Computed values

Formula, Space group, Method, Result
Nb2Te2S, #11, DFT-r2SCAN, mean atoms-in-molecules (AIM) charge on Nb 1.21 e; mean atoms-in-molecules (AIM) charge on Te -0.71 e; mean atoms-in-molecules (AIM) charge on S -0.99 e
Y2IrPd3Ga4, P-4m2, DFT-r2SCAN, mean atoms-in-molecules (AIM) charge on Y 1.82 e; mean atoms-in-molecules (AIM) charge on Ir -1.22 e; mean atoms-in-molecules (AIM) charge on Pd -1.07 e; mean atoms-in-molecules (AIM) charge on Ga 0.20 e
Ca2LaNbO6, #146, DFT-r2SCAN, mean atoms-in-molecules (AIM) charge on Ca 1.58 e; mean atoms-in-molecules (AIM) charge on La 2.12 e; mean atoms-in-molecules (AIM) charge on Nb 2.85 e; mean atoms-in-molecules (AIM) charge on O -1.36 e
BaCaAg2P2, P-3m1, DFT-r2SCAN, mean atoms-in-molecules (AIM) charge on Ba 1.34 e; mean atoms-in-molecules (AIM) charge on Ca 1.46 e; mean atoms-in-molecules (AIM) charge on Ag -0.18 e; mean atoms-in-molecules (AIM) charge on P -1.22 e
LiAm2RuO6, #14, DFT-r2SCAN, mean atoms-in-molecules (AIM) charge on Li 0.90 e; mean atoms-in-molecules (AIM) charge on Am 2.17 e; mean atoms-in-molecules (AIM) charge on Ru 1.93 e; mean atoms-in-molecules (AIM) charge on O -1.20 e
Li4Pu3ZrS8, R-3m, DFT-r2SCAN, mean atoms-in-molecules (AIM) charge on Li 0.91 e; mean atoms-in-molecules (AIM) charge on Pu 1.72 e; mean atoms-in-molecules (AIM) charge on Zr 2.11 e; mean atoms-in-molecules (AIM) charge on S -1.36 e
CrNiRh, Imm2, DFT-r2SCAN, mean atoms-in-molecules (AIM) charge on Cr 0.84 e; mean atoms-in-molecules (AIM) charge on Ni -0.20 e; mean atoms-in-molecules (AIM) charge on Rh -0.65 e
KLiPbF6, #163, DFT-r2SCAN, mean atoms-in-molecules (AIM) charge on K 0.92 e; mean atoms-in-molecules (AIM) charge on Li 0.92 e; mean atoms-in-molecules (AIM) charge on Pb 2.49 e; mean atoms-in-molecules (AIM) charge on F -0.72 e
CuNbF6, #163, DFT-r2SCAN, mean atoms-in-molecules (AIM) charge on Cu 1.04 e; mean atoms-in-molecules (AIM) charge on Nb 3.06 e; mean atoms-in-molecules (AIM) charge on F -0.68 e
tetragonal Tl-2201, -, r²SCAN+U, mean atoms-in-molecules (AIM) charge on Tl 1.40 e; mean atoms-in-molecules (AIM) charge on Ba 1.56 e; mean atoms-in-molecules (AIM) charge on Cu 1.10 e; mean atoms-in-molecules (AIM) charge on O -1.17 e
LaTiAsO, #129, DFT-r2SCAN, mean atoms-in-molecules (AIM) charge on La 1.99 e; mean atoms-in-molecules (AIM) charge on Ti 1.14 e; mean atoms-in-molecules (AIM) charge on As -1.78 e; mean atoms-in-molecules (AIM) charge on O -1.35 e
KH2SI, #51, r²SCAN+rVV10, mean atoms-in-molecules (AIM) charge on K 0.84 e; mean atoms-in-molecules (AIM) charge on H 0.04 e; mean atoms-in-molecules (AIM) charge on S -0.16 e; mean atoms-in-molecules (AIM) charge on I -0.77 e